Calculated properties

Within GGA-PBEsol, ZnBeO2 (P3m1, No. 156) is found to have an average ε∞ of 3.922, a mean long-wavelength refractive index of 1.980 and a birefringence n∥ − n⊥ relative to the optic axis of 0.055.
Within revTPSS, NbTaLi2O6 (R3, No. 146) (remark: doubtful: it includes the strain energy of another functional's geometry) is found to have a ΔEf of -2.5 eV atom⁻¹.
Within GGA-PBE, ZnHg2Cd2Te5 (R3m, No. 160) (biaxial ε∥ = -0.75%, (0001) plane) is found to have a lattice parameter a of 4.596 Å, a unit-cell edge length c of 57.06 Å, a ρ_calc of 6.345 g/cm^3, a mean NN distance of 2.804 Å, a shortest Cd–neighbor distance in the first coordination shell of 2.842 Å and a longest Cd–neighbour distance in the first coordination sphere of 2.864 Å.
PbSiAs2 (R3m, No. 160) was studied in PBE+D3(BJ), where its lowest zone-center optical phonon frequency (negative if imaginary) equals 29.47 1/cm.
Within GGA-PBE, cuprite Cu2O is found to have a calculated smallest direct gap of 0.465 eV. In experiments on it, the band gap is 2.0 eV (cuprite).
Within GGA-PBEsol, AlCo3 (P-6m2, No. 187) is found to have a lattice parameter a of 2.565 Å, a unit-cell edge length c of 7.780 Å, a ρ_calc of 7.634 g/cm^3 and a mean NN distance of 2.429 Å.
Within PET-OMat-S (machine-learned potential), WNbSi4 (Amm2, No. 38) (biaxial ε∥ = +1.5%, (010) plane) is found to have a V/N of 15 A^3/atom.
Within GGA-PBE, Ir2La2I (P63/mmc, No. 194) is found to have a compression modulus of 61 GPa.